Simulation summary

BiSi2TaO8 (space group I-4m2), (100) surface, 6.9 Å film by GGA-PBE => electron affinity χ 3.90 eV
willemite-II Si₃N₄ (space group I4̄3d, no. 220), neutral interstitial N, calculated in a cell of 28 atoms by GGA-PBEsol => calculated widest gap in the density of states around EF 2.033 eV, calculated energy of the lowest unoccupied state relative to the highest occupied state 0.108 eV [lab value: undoped Si3N4 (amorphous): band gap 5.0 eV (approximate value)]
AlGaAsN (space group Pmm2, no. 25) by GGA-PBEsol => theoretical density 4.808 g/cm^3, average nearest-neighbor distance ⟨dNN⟩ 2.093 Å, average bond length from Ga to its 2 closest atoms 2.082 Å, average bond length from Al to its 2 closest atoms 1.963 Å
Au₂InGa₂ (space group P6₃/mmc, no. 194), neutral Au-site vacancy, 30-atom cell, chemical potentials of the pure elements by MACE-MPA-0 (machine-learned potential) => defect formation energy 1.16 eV
Ge₄Si₃C (space group R3m, no. 160), Al replacing Ge (site 2 of 4), 1 in every 16 substituted by GGA-PBE => DOS within ~0.4 eV of EF 0.116 states/eV per atom
(0001) Na3As-type Na₃P surface, t_film = 4.4 Å by LDA => ionization potential (IP) 2.32 eV
In₂Ga₄As₃P₃ (space group Cm, no. 8) by SevenNet-l3i5 (machine-learned potential) => formation energy from the elements -0.32 eV per atom
LiAg, (110) film, about 11 Å thick, with Mn for the outermost Li by GGA-PBE => average nearest-neighbor distance ⟨dNN⟩ 2.736 Å, out-of-plane distance between the outermost atoms 9.058 Å, first-neighbor distance from a substitutional site to the film's host atoms 2.749 Å